Crystal & Space group & Case & Functional & Result \\
\hline
Ta₂NbN₃ & P6̄ & - & r2SCAN meta-GGA & a 5.215 Å; length of lattice vector c 2.915 Å; theoretical density 12.02 g cm⁻³; mean nearest-neighbor separation 2.081 Å; average nearest-neighbor distance around Nb (CN = 6) 2.182 Å \\
ordered LiZnAs₀.₇₅P₀.₂₅ & P4̄3m & substitutional Te on the As site, 1 in 6 & DFT (PBE) & a 6.012 Å; mean dopant-site bond length (CN = 8) 2.818 Å; relative change in volume per atom 4.971 % \\
ZrWCS & P6̄m2 & substitutional Br on the S site (next to 6 Zr), 1 in 8 & DFT (PBEsol) & a 3.306 Å; length of lattice vector c 11.77 Å; mean dopant-site bond length (CN = 6) 2.761 Å; relative change in volume per atom 1.149 % \\
Ga6N3P2As & P3m1 & - & r2SCAN meta-GGA & a 3.543 Å; length of lattice vector c 17.61 Å \\
NbMoS₄ & P6̄m2 & substitutional Bi on the Mo site, 1 in 4 & PBE+D3(BJ) & a 3.328 Å; length of lattice vector c 11.82 Å; mean dopant-site bond length (CN = 6) 2.650 Å; relative change in volume per atom 5.447 % \\
Al₂NP & R3̄m & - & r2SCAN meta-GGA & a 3.149 Å; length of lattice vector c 16.47 Å \\
InGaNAs & R3m & - & DFT (PBE) & a 3.812 Å; length of lattice vector c 18.77 Å \\
Hf₂Ta₃C₅ & C2/m & - & DFT (PBEsol) & a 5.508 Å; length of lattice vector b 3.180 Å; length of lattice vector c 13.14 Å \\